DFT results

Within optB88-vdW//rev-vdW-DF2, the reaction Cl2* → 2 Cl* on Si-terminated C49-TiSi2(021) (axes a < c < b) (remark: the same calculation in rev-vdW-DF2 missed its lab check; no saddle, as the path falls straight to the products; a reactant or product has no intact minimum) is found to have a maximum energy along the proposed reaction path, relative to the gas-phase reactant of -0.29 eV. Within r²SCAN+rVV10//rev-vdW-DF2, the reaction RhCl(PF3)2* → Rh(PF3)2* + Cl* on Rh(211) precovered with 4.5 Si per nm² (1.78 nm² cell) (remark: the same calculation in rev-vdW-DF2 missed its lab check on clean surfaces' barriers; the barrier may be far too high, as the path may not begin at the reactant's lowest pose; the barrier may be far too high, as the top wasn't joined to the reactant; no saddle, as the path falls straight to the products; the slab's lower magnetic state isn't used) is found to have a maximum energy along the proposed reaction path, relative to the gas-phase reactant of -4.43 eV. Within r²SCAN+rVV10//rev-vdW-DF2, I2(a) → 2 I(a), RhAl(110), Al/Rh termination (remark: the same calculation in rev-vdW-DF2 missed its lab check; no saddle, as the path falls straight to the products; a reactant or product has no intact minimum) is found to have a maximum energy along the proposed reaction path, relative to the gas-phase reactant of -1.68 eV. the reaction AlH3(N(CH3)3)* → AlH3* + N(CH3)3* on Al-terminated Al3Ti(110) precovered with 3.6 N(CH3)2 per nm² (in-plane cell area 1.4 nm²) was studied in r²SCAN+rVV10//rev-vdW-DF2 (remark: the same calculation in rev-vdW-DF2 missed its lab check on clean surfaces' barriers; getting through the layer probably has a higher barrier; no saddle, as the path falls straight to the products; the top lies below the separated reactants or products), where its maximum energy along the proposed reaction path, relative to the gas-phase reactant equals -0.79 eV.